DFT results

## CsLaCl4 (Pnma)
r2SCAN+rVV10 results
size of the La NMR quadrupolar coupling C_Q: 18.1 MHz
highest La NQR frequency: 3.60 MHz

## V4CrAl (C2/m)
r²SCAN results
size of the Al NMR quadrupolar coupling C_Q: 1.07 MHz
highest Al NQR frequency: 0.300 MHz

## Ta₂MnFe₃ (R3̄m)
r²SCAN results
size of the Mn NMR quadrupolar coupling C_Q: 29.6 MHz
highest Mn NQR frequency: 8.89 MHz
V_zz at the Fe nucleus: -4.20 ×10²¹ V/m²
electric field gradient asymmetry η at the iron nucleus: 0.08

## Mg3MnS4 (P-43m)
r²SCAN results
size of the Mn NMR quadrupolar coupling C_Q: 0.088 MHz
highest Mn NQR frequency: 0.026 MHz
V_zz at the S nucleus: 1.18 ×10²¹ V/m²
electric field gradient asymmetry η at the sulfur nucleus: 0.00
size of the S NMR quadrupolar coupling C_Q: 1.98 MHz
highest S NQR frequency: 0.992 MHz

## RbKPaCl₆ (P3̄1c)
r2SCAN+rVV10 results
size of the K NMR quadrupolar coupling C_Q: 1.22 MHz
highest K NQR frequency: 0.609 MHz
V_zz at the Cl nucleus: 3.18 ×10²¹ V/m²
electric field gradient asymmetry η at the chlorine nucleus: 0.41
size of the Cl NMR quadrupolar coupling C_Q: 6.28 MHz
highest Cl NQR frequency: 3.23 MHz

## Ca2RuRh3Si4 (P-4m2)
r²SCAN results
size of the Ru NMR quadrupolar coupling C_Q: 48.5 MHz
highest Ru NQR frequency: 14.6 MHz

## GaAl₂CrS₆ (C2/c)
r²SCAN results
size of the Al NMR quadrupolar coupling C_Q: 3.65 MHz
highest Al NQR frequency: 0.989 MHz
V_zz at the Cr nucleus: 0.60 ×10²¹ V/m²
electric field gradient asymmetry η at the chromium nucleus: 0.59
size of the Cr NMR quadrupolar coupling C_Q: 2.19 MHz
highest Cr NQR frequency: 1.16 MHz

## KCd4SbP2 (R-3m)
r2SCAN+rVV10 results
size of the Sb NMR quadrupolar coupling C_Q: 63.0 MHz
highest Sb NQR frequency: 18.9 MHz
V_zz at the P nucleus: -0.45 ×10²¹ V/m²
electric field gradient asymmetry η at the phosphorus nucleus: 0.00

## Cs2ThW3O12 (R-3m)
r²SCAN results
size of the Th NMR quadrupolar coupling C_Q: 63.7 MHz
highest Th NQR frequency: 19.1 MHz
V_zz at the W nucleus: -26.9 ×10²¹ V/m²
electric field gradient asymmetry η at the tungsten nucleus: 0.37

## Pd₈As₂S (C2/m)
r²SCAN results
size of the S NMR quadrupolar coupling C_Q: 4.37 MHz
highest S NQR frequency: 2.28 MHz

## K2MgMo2O8·2H2O (P-1)
r²SCAN results
size of the Mg NMR quadrupolar coupling C_Q: 1.78 MHz
highest Mg NQR frequency: 0.495 MHz
V_zz at the Mo nucleus: 2.44 ×10²¹ V/m²
electric field gradient asymmetry η at the molybdenum nucleus: 0.36
size of the Mo NMR quadrupolar coupling C_Q: 1.30 MHz
highest Mo NQR frequency: 0.380 MHz

## EuZrS₃ (Pnma)
r²SCAN results
size of the Zr NMR quadrupolar coupling C_Q: 17.3 MHz
highest Zr NQR frequency: 4.88 MHz